amorphous InGaZnO4 generated with a cooling rate of 270 K/ps, O atom (bonded to 1 In and 2 Ga; 3.99 Å from the defect) at interstitial H (charge +1; as a hydroxyl; nearest metals Zn at 2.3 Å, Zn at 2.4 Å, Ga at 2.5 Å, Ga at 2.8 Å and In at 3.2 Å) / r²SCAN (remark: not checked against measurements; a learned potential made the glass; without the cell's charged background, about 0.2 eV higher per unit of positive charge; with the core hole its sign may differ) / O 1s BE shift (initial state only) vs. mean O BE of the defect-free film 0.49 eV / initial-state chemical shift of the O 1s XPS binding energy from the same atom's defect-free value 0.39 eV